First-principles data

According to DFT-r2SCAN, an ordered alloy with Pb substituting for 1 of 16 Cu atoms in Cu (Fm-3m, cubic) (Cu15Pb (neutral, Im-3m), loaded in tension along [110] with the transverse and shear stresses relaxed) has a transverse strain (perpendicular to the load and to [001], at 1% tensile strain) of 0.1 %, a transverse strain (perpendicular to the load and to [001], at 2.5% tensile strain) of 0.4 %, a transverse strain (perpendicular to the load and to [001], at 5% tensile strain) of 0.9 %, a transverse strain (perpendicular to the load and to [001], at 6.2% tensile strain) of 1.2 %, a transverse strain (perpendicular to the load and to [001], at 6.8% tensile strain) of 1.4 % and a transverse strain (perpendicular to the load and to [001], at 7.5% tensile strain) of 1.6 %.
At the DFT-r2SCAN level, an ordered alloy with Se on 1 of 16 W sites in W (Im-3m) (neutral W15Se cell of symmetry Pm-3m, in tension along [100], other stresses relaxed) shows a transverse strain (along [010], at 15% tensile strain) of -4.7 %, a transverse strain (along [010], at 16.2% tensile strain) of -5.2 % and a transverse strain (along [010], at 17.5% tensile strain) of -5.7 %.